Simulation summary

Compound & Space group & System & Functional & Result \\
\hline
TiAl2 & Cmmm, no. 65 & uniaxial strain ε = +1.5% along [001] & r²SCAN & DOS near E_F (about ±0.2 eV) 0.398 states/eV per atom \\
FeB-type TiSi & Pnma & +1.2% shear strain between [100] and [010] & PBE & DOS near E_F (about ±0.2 eV) 0.315 states/eV per atom; elastic strain energy 0.985 meV per atom; tangential stress 1.762 GPa \\